First-principles data

When PtGe2O6 (space group P-31m) is calculated with r2SCAN, the enthalpy of formation is -1.34 eV per atom.